Computed values

HSE06 gives Cu2CrS4 in I-42m an electronic permittivity of 7.39, a refractive index of 2.72, a birefringence of 0.439, a reflectance below the gap of 0.214 and an electronic polarisability of 22.0 Å³ per formula unit. HSE06 predicts that orthorhombic BaH2 has an electronic permittivity of 3.89, a refractive index of 1.97, a birefringence of 0.033, a reflectance below the gap of 0.107 and an electronic polarisability of 6.50 Å³ per formula unit. r²SCAN+rVV10 and HSE06 gives C14H24Cl12MnN8Nb6 in Fm-3m an electronic permittivity of 3.34, an ionic permittivity of 1.23, a refractive index of 1.83, a birefringence of 0.000, a reflectance below the gap of 0.086 and an electronic polarisability of 94.9 Å³ per formula unit. r²SCAN and r²SCAN+rVV10 predicts that ZnInGaSe3S in P1 has an electronic permittivity of 6.41, an ionic permittivity of 3.25, a refractive index of 2.53, a birefringence of 0.031, a reflectance below the gap of 0.188 and an electronic polarisability of 26.5 Å³ per formula unit. HSE06 gives Cd2GeSiP4 in I-4 an electronic permittivity of 9.43, a refractive index of 3.07, a birefringence of 0.017, a reflectance below the gap of 0.259 and an electronic polarisability of 30.8 Å³ per formula unit. HSE06 gives GdOBr in P4/nmm an electronic permittivity of 4.03, a refractive index of 2.01, a birefringence of 0.121, a reflectance below the gap of 0.112 and an electronic polarisability of 7.32 Å³ per formula unit. r2SCAN gives Ag3Bi3TiS8 in R-3m (remark: has imaginary modes) an electronic permittivity of 15.9, a refractive index of 3.99, a birefringence of 1.134, a reflectance below the gap of 0.359, an electronic polarisability of 68.0 Å³ per formula unit and a highest polar longitudinal frequency of 278 cm-1. HSE06 predicts that double perovskite Sr2CaUO6 has an electronic permittivity of 3.58, a refractive index of 1.89, a birefringence of 0.023, a reflectance below the gap of 0.095 and an electronic polarisability of 16.8 Å³ per formula unit. HSE06 gives Be2(BO3)F in R-3c an electronic permittivity of 2.18, a refractive index of 1.48, a birefringence of 0.114, a reflectance below the gap of 0.037 and an electronic polarisability of 4.79 Å³ per formula unit. r²SCAN+U and HSE06 predicts that olivine LiCoPO4 has an electronic permittivity of 2.93, an ionic permittivity of 5.04, a refractive index of 1.71, a birefringence of 0.011, a reflectance below the gap of 0.069 and an electronic polarisability of 6.63 Å³ per formula unit. r²SCAN and r²SCAN+rVV10 gives MgZn4Te5 in P3m1 an electronic permittivity of 7.07, an ionic permittivity of 2.44, a refractive index of 2.66, a birefringence of 0.011, a reflectance below the gap of 0.205 and an electronic polarisability of 46.5 Å³ per formula unit. r2SCAN gives AgPO4 in C2/c an electronic permittivity of 5.33, an ionic permittivity of 2.61, a refractive index of 2.31, a birefringence of 0.339, a reflectance below the gap of 0.157 and an electronic polarisability of 11.6 Å³ per formula unit. r2SCAN predicts that Pb2LuAl3O8 in Pn-3m (remark: has imaginary modes) has an electronic permittivity of 3.70, a refractive index of 1.92, a birefringence of 0.000, a reflectance below the gap of 0.100, an electronic polarisability of 23.5 Å³ per formula unit and a highest polar longitudinal frequency of 966 cm-1. HSE06 predicts that Mg2InIrO6 in R3 has an electronic permittivity of 5.23, a refractive index of 2.29, a birefringence of 0.021, a reflectance below the gap of 0.153 and an electronic polarisability of 15.4 Å³ per formula unit. r²SCAN+U and HSE06 predicts that Sr2CrSbO6 in C2/m has an electronic permittivity of 4.03, an ionic permittivity of 11.7, a refractive index of 2.01, a birefringence of 0.012, a reflectance below the gap of 0.112 and an electronic polarisability of 14.7 Å³ per formula unit. HSE06 gives CaSc2O4 in Cmcm an electronic permittivity of 3.92, a refractive index of 1.98, a birefringence of 0.056, a reflectance below the gap of 0.108 and an electronic polarisability of 9.75 Å³ per formula unit. HSE06 gives 15R-ZnS an electronic permittivity of 5.12, a refractive index of 2.26, a birefringence of 0.019, a reflectance below the gap of 0.150 and an electronic polarisability of 5.41 Å³ per formula unit. Experiment gives ZnS (phase not stated) an electronic permittivity of 5.1 (square of refractive index). Experiment gives ZnS (sphalerite, F-43m) a refractive index of 2.37 (at 589 nm). Experiment gives ZnS (wurtzite, P63mc) a size of the birefringence of 0.02. HSE06 predicts that AgPtAsO6 in P-31c has an electronic permittivity of 39.4, a refractive index of 6.28, a birefringence of 3.094, a reflectance below the gap of 0.526 and an electronic polarisability of 22.5 Å³ per formula unit. HSE06 predicts that Bi2SnO5 in Pnma has an electronic permittivity of 5.05, a refractive index of 2.25, a birefringence of 0.235, a reflectance below the gap of 0.148 and an electronic polarisability of 16.8 Å³ per formula unit. HSE06 gives C3H12Li2N6O7S in C2/c an electronic permittivity of 2.35, a refractive index of 1.53, a birefringence of 0.089, a reflectance below the gap of 0.044 and an electronic polarisability of 20.5 Å³ per formula unit. r2SCAN predicts that CaAgRhF6 in P42nm (remark: has imaginary modes) has an electronic permittivity of 2.87, an ionic permittivity of 3.04, a refractive index of 1.69, a birefringence of 0.003, a reflectance below the gap of 0.066 and an electronic polarisability of 12.3 Å³ per formula unit. r2SCAN gives O3-NaScO2 an electronic permittivity of 3.56, an ionic permittivity of 11.0, a refractive index of 1.89, a birefringence of 0.251, a reflectance below the gap of 0.094 and an electronic polarisability of 5.11 Å³ per formula unit. r²SCAN and r²SCAN+rVV10 gives SrAsSe2F in P4/nmm (remark: has imaginary modes) an electronic permittivity of 48.9, a refractive index of 6.99, a birefringence of 5.990, a reflectance below the gap of 0.562, an electronic polarisability of 24.6 Å³ per formula unit and a highest polar longitudinal frequency of 400 cm-1. r²SCAN+U and HSE06 predicts that GaV2O6 in Cm (remark: has imaginary modes) has an electronic permittivity of 4.26, a refractive index of 2.06, a birefringence of 0.123, a reflectance below the gap of 0.121, an electronic polarisability of 13.9 Å³ per formula unit and a highest polar longitudinal frequency of 1071 cm-1. r2SCAN gives BaCa2Ti2O7 in I4/mmm (remark: has imaginary modes) an electronic permittivity of 5.04, a refractive index of 2.25, a birefringence of 0.026, a reflectance below the gap of 0.147, an electronic polarisability of 20.8 Å³ per formula unit and a highest polar longitudinal frequency of 773 cm-1. HSE06 predicts that MgHgTe2 in R3m has an electronic permittivity of 7.66, a refractive index of 2.77, a birefringence of 0.143, a reflectance below the gap of 0.220 and an electronic polarisability of 22.4 Å³ per formula unit. HSE06 predicts that NaAlTe2 in I4/mcm has an electronic permittivity of 6.65, a refractive index of 2.58, a birefringence of 0.283, a reflectance below the gap of 0.195 and an electronic polarisability of 17.9 Å³ per formula unit. r2SCAN gives Sm2(CN2)3 in C2/m an electronic permittivity of 4.25, an ionic permittivity of 6.40, a refractive index of 2.06, a birefringence of 0.687, a reflectance below the gap of 0.120 and an electronic polarisability of 18.5 Å³ per formula unit. HSE06 predicts that BaNb2O6 in Pmma has an electronic permittivity of 4.84, a refractive index of 2.20, a birefringence of 0.268, a reflectance below the gap of 0.141 and an electronic polarisability of 17.0 Å³ per formula unit. r2SCAN predicts that cubic CdS in F-43m has an electronic permittivity of 5.50, an ionic permittivity of 3.59, a refractive index of 2.34, a birefringence of 0.000, a reflectance below the gap of 0.162 and an electronic polarisability of 7.27 Å³ per formula unit. Experiment gives CdS (F-43m) an electronic permittivity of 5.27 (zincblende) and a refractive index of 2.5 (hawleyite, at 589 nm). Experiment gives CdS (hexagonal, P63mc) a size of the birefringence of 0.023 (at 589 nm). HSE06 predicts that double perovskite Cs2NaSmCl6 has an electronic permittivity of 2.65, a refractive index of 1.63, a birefringence of 0.000, a reflectance below the gap of 0.057 and an electronic polarisability of 26.3 Å³ per formula unit. r²SCAN and r²SCAN+rVV10 predicts that Sr2CaAs2 in Ibam has an electronic permittivity of 6.98, an ionic permittivity of 12.5, a refractive index of 2.64, a birefringence of 0.139, a reflectance below the gap of 0.203 and an electronic polarisability of 25.3 Å³ per formula unit.